DFT (LDA) run on ordered Cd0.5Zn0.5O (P3m1), in the unit cell of MgZnO2 finished: average nearest-neighbor distance = 1.905 angstrom, average distance from the Cd site to its 4 nearest neighbors = 2.049 angstrom
DFT-PBEsol run on SbOBr, isolated sheet, in the unit cell of VOBr finished: average nearest-neighbor distance = 2.399 angstrom, thickness between the outermost atoms = 7.174 angstrom, average distance from the Sb site to its 4 nearest neighbors = 2.238 angstrom